Simulation summary

BEEF-vdW on rev-vdW-DF2 geometries gives an ordered monolayer of the phosphonic acid C8H19O3P (R-PO(OH)2 → RPO3H* + ½ H2, R = octyl) on bare Ti(0001) (remark: not checked against measurements; r2SCAN+rVV10's magnetism here may be an artefact; a small difference, which magnifies errors; at one density or more, without spin, though the layer may be magnetic; at one density or more, a packing with broken molecules is lower, so the layer may not last) a differential reaction energy per molecule from 3.85 to 4.49 molecules/nm² (negative = favorable) of -3.8 eV.
optB88-vdW on rev-vdW-DF2 geometries predicts that an ordered monolayer of the phosphonic acid C7H9O3P (R-PO(OH)2 → RPO3H* + H*, R = benzyl, H* on a surface anion) on bare monoclinic HfO2(-111) (remark: not checked against measurements; a small difference, which magnifies errors; at one density or more, a proton has passed between the heads, so the equation gives their average form; at one density or more, protons moved, so the layer isn't quite the equation's product) has a differential reaction energy per molecule from 2.29 to 4.58 molecules/nm² (negative = favorable) of -2.1 eV.
r2SCAN+rVV10 on rev-vdW-DF2 geometries predicts that an ordered monolayer of the sulfonic acid C10H5F17O3S (R-SO3H → RSO3* + ½ H2, R = 1H,1H,2H,2H-perfluorodecyl) on bare Mo(110) substrate (remark: not checked against measurements; a small difference, which magnifies errors) has a differential reaction energy per molecule from 2.38 to 2.86 molecules/nm² (negative = favorable) of -3.5 eV and a differential reaction energy per molecule from 2.86 to 3.58 molecules/nm² (negative = favorable) of -3.4 eV.
rev-vdW-DF2 predicts that an ordered monolayer of the carboxylic acid C5H10O2 (R-COOH → RCOO* + H*, R = butyl, H* on a surface anion) on pristine (1-102) face of the α polymorph of Al2O3 (remark: not checked against measurements; a small difference, which magnifies errors) has a differential reaction energy per molecule from 2.74 to 4.11 molecules/nm² (negative = favorable) of -3.3 eV.
optB88-vdW on rev-vdW-DF2 geometries gives an ordered monolayer of the carboxylic acid C5H10O2 (R-COOH → RCOO* + ½ H2, R = butyl) on bare Re(0001) (remark: not checked against measurements; a small difference, which magnifies errors) a differential reaction energy per molecule from 3.81 to 4.36 molecules/nm² (negative = favorable) of -2.4 eV and a differential reaction energy per molecule from 4.36 to 5.08 molecules/nm² (negative = favorable) of -1.6 eV.
BEEF-vdW on rev-vdW-DF2 geometries gives an ordered monolayer of the amine C8H19N (R-NH2 → RNH2*, R = octyl) on bare hexagonal La2O3(0001) (remark: not checked against measurements; a small difference, which magnifies errors) a differential reaction energy per molecule from 2.99 to 3.74 molecules/nm² (negative = favorable) of -0.6 eV and a differential reaction energy per molecule from 3.74 to 4.99 molecules/nm² (negative = favorable) of 1.2 eV.
BEEF-vdW on rev-vdW-DF2 geometries gives an ordered monolayer of the alkyne C12H5F17 (R-C≡CH → RCC* + ½ H2, R = 1H,1H,2H,2H-perfluorodecyl) on bare RuAl(110) (remark: not checked against measurements; r2SCAN+rVV10's magnetism here may be an artefact; a small difference, which magnifies errors) a differential reaction energy per molecule from 2.28 to 2.66 molecules/nm² (negative = favorable) of -3.8 eV and a differential reaction energy per molecule from 2.66 to 3.19 molecules/nm² (negative = favorable) of -2.2 eV.
r2SCAN+rVV10 on rev-vdW-DF2 geometries gives an ordered monolayer of the phosphonic acid C2H7O3P (R-PO(OH)2 → RPO3H* + H*, R = ethyl, H* on a surface anion) on bare wurtzite ZnO(10-10) (remark: not checked against measurements; a small difference, which magnifies errors; at one density or more, a proton has passed between the heads, so the equation gives their average form) a differential reaction energy per molecule from 2.98 to 3.98 molecules/nm² (negative = favorable) of -1.9 eV.
r2SCAN+rVV10 on rev-vdW-DF2 geometries predicts that an ordered monolayer of the carboxylic acid C7HF5O2 (R-COOH → RCOO* + ½ H2, R = pentafluorophenyl) on bare Au(111) substrate (remark: not checked against measurements; without the herringbone reconstruction; a small difference, which magnifies errors) has a differential reaction energy per molecule from 2.75 to 3.43 molecules/nm² (negative = favorable) of -0.9 eV and a differential reaction energy per molecule from 3.43 to 3.92 molecules/nm² (negative = favorable) of -1.1 eV.
rev-vdW-DF2 predicts that an ordered monolayer of the phosphonic acid C2H7O3P (R-PO(OH)2 → RPO3H* + H*, R = ethyl, H* on a surface anion) on uncoated rutile-phase TiO2(110) (remark: not checked against measurements; sensitive to the slab's thickness; a small difference, which magnifies errors; at one density or more, protons moved, so the layer isn't quite the equation's product) has a differential reaction energy per molecule from 2.61 to 3.49 molecules/nm² (negative = favorable) of -1.8 eV.
BEEF-vdW on rev-vdW-DF2 geometries gives an ordered monolayer of the alkyne C14H26 (R-C≡CH → RCC* + ½ H2, R = dodecyl) on bare Ta(110) substrate (remark: not checked against measurements; a small difference, which magnifies errors) a differential reaction energy per molecule from 3.72 to 4.35 molecules/nm² (negative = favorable) of -4.7 eV and a differential reaction energy per molecule from 4.35 to 5.21 molecules/nm² (negative = favorable) of -3.1 eV.
optB88-vdW on rev-vdW-DF2 geometries gives an ordered monolayer of the alcohol C18H38O (R-OH → RO* + ½ H2, R = octadecyl) on bare Al(111) substrate (remark: not checked against measurements; a thicker slab binds a little more weakly; a small difference, which magnifies errors) a differential reaction energy per molecule from 3.63 to 4.15 molecules/nm² (negative = favorable) of -3.7 eV and a differential reaction energy per molecule from 4.15 to 4.84 molecules/nm² (negative = favorable) of -3.2 eV.
BEEF-vdW on rev-vdW-DF2 geometries predicts that an ordered monolayer of the alcohol C18H38O (R-OH → RO* + ½ H2, R = octadecyl) on clean NiAl(110) surface (remark: not checked against measurements; a small difference, which magnifies errors) has a differential reaction energy per molecule from 3.46 to 4.33 molecules/nm² (negative = favorable) of -1.7 eV.
optB88-vdW on rev-vdW-DF2 geometries predicts that an ordered monolayer of the phosphonic acid C6H6F9O3P (R-PO(OH)2 → RPO3H* + H*, R = 1H,1H,2H,2H-perfluorohexyl, H* on a surface anion) on uncoated rutile-phase SnO2(110) (remark: not checked against measurements; sensitive to the slab's thickness; a small difference, which magnifies errors; at one density or more, a proton has passed between the heads, so the equation gives their average form; at one density or more, protons moved, so the layer isn't quite the equation's product) has a differential reaction energy per molecule from 2.33 to 3.11 molecules/nm² (negative = favorable) of -2.5 eV.
r2SCAN+rVV10 on rev-vdW-DF2 geometries predicts that an ordered monolayer of the phosphonic acid C4H11O3P (R-PO(OH)2 → RPO3H* + ½ H2, R = butyl) on clean ZrN(100) surface (remark: not checked against measurements; a small difference, which magnifies errors) has a differential reaction energy per molecule from 3.18 to 3.82 molecules/nm² (negative = favorable) of -4.2 eV and a differential reaction energy per molecule from 3.82 to 4.77 molecules/nm² (negative = favorable) of -4.5 eV.
optB88-vdW on rev-vdW-DF2 geometries predicts that an ordered monolayer of the phosphonic acid C8H19O3P (R-PO(OH)2 → RPO3H* + ½ H2, R = octyl) on bare WC(0001), ending in W (remark: not checked against measurements; a small difference, which magnifies errors) has a differential reaction energy per molecule from 3.42 to 3.90 molecules/nm² (negative = favorable) of -4.5 eV and a differential reaction energy per molecule from 3.90 to 4.55 molecules/nm² (negative = favorable) of -5.3 eV.
optB88-vdW on rev-vdW-DF2 geometries predicts that an ordered monolayer of the thiol C4H10S (R-SH → RS* + ½ H2, R = butyl) on bare Ru(10-10) substrate (remark: not checked against measurements; a small difference, which magnifies errors) has a differential reaction energy per molecule from 3.49 to 4.36 molecules/nm² (negative = favorable) of -3.1 eV.
optB88-vdW on rev-vdW-DF2 geometries gives an ordered monolayer of the alkyne C20H38 (R-C≡CH → RCC* + ½ H2, R = octadecyl) on bare Rh(111) substrate (remark: not checked against measurements; a small difference, which magnifies errors) a differential reaction energy per molecule from 4.02 to 4.60 molecules/nm² (negative = favorable) of -3.8 eV and a differential reaction energy per molecule from 4.60 to 5.36 molecules/nm² (negative = favorable) of -3.0 eV.
optB88-vdW on rev-vdW-DF2 geometries predicts that an ordered monolayer of the carboxylic acid C12H24O2 (R-COOH → RCOO* + ½ H2, R = undecyl) on bare Ir(111) substrate (remark: not checked against measurements; a thicker slab probably binds a little more strongly; a small difference, which magnifies errors) has a differential reaction energy per molecule from 3.93 to 4.49 molecules/nm² (negative = favorable) of -2.6 eV and a differential reaction energy per molecule from 4.49 to 5.24 molecules/nm² (negative = favorable) of -1.4 eV.
BEEF-vdW on rev-vdW-DF2 geometries predicts that an ordered monolayer of the phosphonic acid C6H6F9O3P (R-PO(OH)2 → RPO3H* + ½ H2, R = 1H,1H,2H,2H-perfluorohexyl) on bare Ag(111) substrate (remark: not checked against measurements; a small difference, which magnifies errors) has a differential reaction energy per molecule from 2.32 to 2.78 molecules/nm² (negative = favorable) of -1.4 eV and a differential reaction energy per molecule from 2.78 to 3.47 molecules/nm² (negative = favorable) of -1.0 eV.
BEEF-vdW on rev-vdW-DF2 geometries gives an ordered monolayer of the alcohol C12H26O (R-OH → RO* + H*, R = dodecyl, H* on a surface anion) on clean MgO(100) surface (remark: not checked against measurements; a small difference, which magnifies errors; at one density or more, protons moved, so the layer isn't quite the equation's product) a differential reaction energy per molecule from 3.25 to 3.79 molecules/nm² (negative = favorable) of -1.3 eV and a differential reaction energy per molecule from 3.79 to 4.55 molecules/nm² (negative = favorable) of -1.6 eV.
BEEF-vdW on rev-vdW-DF2 geometries gives an ordered monolayer of the sulfonic acid C18H38O3S (R-SO3H → RSO3* + H*, R = octadecyl, H* on a surface anion) on uncoated rutile-phase GeO2(110) (remark: not checked against measurements; sensitive to the slab's thickness; a small difference, which magnifies errors) a differential reaction energy per molecule from 2.80 to 3.74 molecules/nm² (negative = favorable) of -1.3 eV.
r2SCAN+rVV10 on rev-vdW-DF2 geometries gives an ordered monolayer of the carboxylic acid C12H22O2 (R-COOH → RCOO* + ½ H2, R = undec-10-enyl) on clean TiN(100) surface (remark: not checked against measurements; a small difference, which magnifies errors) a differential reaction energy per molecule from 3.20 to 3.74 molecules/nm² (negative = favorable) of -4.3 eV and a differential reaction energy per molecule from 3.74 to 4.48 molecules/nm² (negative = favorable) of -3.4 eV.
BEEF-vdW on rev-vdW-DF2 geometries predicts that an ordered monolayer of the phosphonic acid C10H6F17O3P (R-PO(OH)2 → RPO3H* + ½ H2, R = 1H,1H,2H,2H-perfluorodecyl) on bare Cu(110) substrate (remark: not checked against measurements; a thicker slab binds a little more weakly; a small difference, which magnifies errors) has a differential reaction energy per molecule from 2.79 to 3.19 molecules/nm² (negative = favorable) of -2.8 eV and a differential reaction energy per molecule from 3.19 to 3.72 molecules/nm² (negative = favorable) of -3.0 eV.
rev-vdW-DF2 gives an ordered monolayer of the phosphonic acid C8H19O3P (R-PO(OH)2 → RPO3H* + H*, R = octyl, H* on a surface anion) on bare tetragonal SrTiO3(001), SrO-ended (remark: not checked against measurements; a small difference, which magnifies errors) a differential reaction energy per molecule from 3.30 to 4.95 molecules/nm² (negative = favorable) of -2.9 eV.
optB88-vdW on rev-vdW-DF2 geometries predicts that an ordered monolayer of the thiol C10H5F17S (R-SH → RS* + ½ H2, R = 1H,1H,2H,2H-perfluorodecyl) on bare W2N(001) crystallizing in the tetragonal β-Mo2N type (remark: not checked against measurements; the uncoated surface has a lower, rebuilt form; a small difference, which magnifies errors) has a differential reaction energy per molecule from 2.18 to 2.73 molecules/nm² (negative = favorable) of -3.7 eV and a differential reaction energy per molecule from 2.73 to 3.64 molecules/nm² (negative = favorable) of -3.4 eV.
rev-vdW-DF2 predicts that an ordered monolayer of the alkyne C20H38 (R-C≡CH → RCC* + ½ H2, R = octadecyl) on bare Co(0001) (remark: not checked against measurements; a small difference, which magnifies errors) has a differential reaction energy per molecule from 3.81 to 4.76 molecules/nm² (negative = favorable) of -3.5 eV and a differential reaction energy per molecule from 4.76 to 5.44 molecules/nm² (negative = favorable) of -2.3 eV.
r2SCAN+rVV10 on rev-vdW-DF2 geometries predicts that an ordered monolayer of the phosphonic acid C10H6F17O3P (R-PO(OH)2 → RPO3H* + ½ H2, R = 1H,1H,2H,2H-perfluorodecyl) on bare Pd(111) (remark: not checked against measurements; r2SCAN+rVV10's magnetism here may be an artefact; a small difference, which magnifies errors; at one density or more, without spin, though the layer may be magnetic) has a differential reaction energy per molecule from 2.54 to 3.05 molecules/nm² (negative = favorable) of -2.7 eV.
BEEF-vdW on rev-vdW-DF2 geometries gives an ordered monolayer of the silanetriol C6H7F9O3Si (O-H* + R-Si(OH)3 → O-Si(OH)2R* + H2O, R = 1H,1H,2H,2H-perfluorohexyl) on 4H-SiC(0001), with one OH on each top Si atom (remark: not checked against measurements; on the hexagonally stacked one of this polytype's two terraces; the silanes aren't cross-linked; a small difference, which magnifies errors) a differential reaction energy per molecule from 2.44 to 3.05 molecules/nm² (negative = favorable) of -0.7 eV and a differential reaction energy per molecule from 3.05 to 3.49 molecules/nm² (negative = favorable) of -0.1 eV.
BEEF-vdW on rev-vdW-DF2 geometries gives an ordered monolayer of the phosphonic acid C6H7O3P (R-PO(OH)2 → RPO3H* + ½ H2, R = phenyl) on bare W(110) substrate (remark: not checked against measurements; a small difference, which magnifies errors; at one density or more, a ring has leant over, and binds through its carbons; at one density or more, a proton has passed between the heads, so the equation gives their average form) a differential reaction energy per molecule from 3.54 to 4.04 molecules/nm² (negative = favorable) of 0.3 eV and a differential reaction energy per molecule from 4.04 to 4.72 molecules/nm² (negative = favorable) of -4.6 eV.
BEEF-vdW on rev-vdW-DF2 geometries gives an ordered monolayer of the thiol C12H26S (R-SH → RS* + ½ H2, R = dodecyl) on bare θ-TaN(0001), ending in Ta (remark: not checked against measurements; the uncoated surface has a lower, rebuilt form; a small difference, which magnifies errors) a differential reaction energy per molecule from 3.84 to 4.48 molecules/nm² (negative = favorable) of -3.0 eV and a differential reaction energy per molecule from 4.48 to 5.38 molecules/nm² (negative = favorable) of -1.3 eV.
optB88-vdW on rev-vdW-DF2 geometries gives an ordered monolayer of the phosphonic acid C12H27O3P (R-PO(OH)2 → RPO3H* + H*, R = dodecyl, H* on a surface anion) on clean β-Ga2O3(010) slab (remark: not checked against measurements; the uncoated surface has a lower, rebuilt form; a small difference, which magnifies errors; at one density or more, protons moved, so the layer isn't quite the equation's product; at one density or more, includes a rearrangement of the surface) a differential reaction energy per molecule from 1.46 to 2.91 molecules/nm² (negative = favorable) of -4.8 eV and a differential reaction energy per molecule from 2.91 to 4.37 molecules/nm² (negative = favorable) of -3.7 eV.